crystal	space group	system	functional	remark	result
nickel (Ni)	-	(111) facet, 4.0 Å thick film	PBEsol	-	electronic DOS in a window of about ±0.2 eV centered on the Fermi energy 1.907 states/eV per atom; spin polarization ratio near the Fermi energy -81.12 %; largest atomic spin magnetic moment 0.672 μB
rhombohedral bismuth(11-20) surface	-	4.6 Å thick film	r2SCAN+rVV10	-	electronic DOS in a window of about ±0.2 eV centered on the Fermi energy 0.300 states/eV per atom
NiPdSi2	P21	(100) surface, 13.5 Å film	r2SCAN	-	electronic DOS in a window of about ±0.2 eV centered on the Fermi energy 0.316 states/eV per atom
YCu	-	film, in (110) orientation,, ca. 7 Å thick, outermost yttrium exchanged for scandium	PBE	-	electronic DOS in a window of about ±0.2 eV centered on the Fermi energy 1.086 states/eV per atom
Cd2SeTe	P4/nmm	(100) surface, 6.3 Å film	WC	doubtful	electronic DOS in a window of about ±0.2 eV centered on the Fermi energy 0.382 states/eV per atom
rutile vanadium dioxide(100) surface	-	11.3 Å thick film	LDA	-	electronic DOS in a window of about ±0.2 eV centered on the Fermi energy 0.648 states/eV per atom
NbPS	Immm	(001) surface, 12.0 Å film	PBE	-	electronic DOS in a window of about ±0.2 eV centered on the Fermi energy 0.316 states/eV per atom
Fe3NiB2	No. 42	-	PBEsol	-	electronic DOS in a window of about ±0.2 eV centered on the Fermi energy 0.747 states/eV per atom; spin polarization ratio near the Fermi energy -17.59 %; largest atomic spin magnetic moment 1.974 μB
Ni2PAs	P-6m2	(11-20) surface, 3.5 Å film	LDA	-	electronic DOS in a window of about ±0.2 eV centered on the Fermi energy 0.484 states/eV per atom
FeCo2Ni2	-	film, in (100) orientation,, approximately 11 Å thick, indexed in the unit cell of the ordered structure	PBEsol	-	electronic DOS in a window of about ±0.2 eV centered on the Fermi energy 1.163 states/eV per atom; spin polarization ratio near the Fermi energy -71.67 %; largest atomic spin magnetic moment 2.633 μB
C49 zirconium disilicide(001) surface	-	3.7 Å thick film	r2SCAN	-	electronic DOS in a window of about ±0.2 eV centered on the Fermi energy 0.484 states/eV per atom
PbSi3C3Sn	No. 160	2D form, thickness 1 layer	r2SCAN+rVV10	-	electronic DOS in a window of about ±0.2 eV centered on the Fermi energy 0.211 states/eV per atom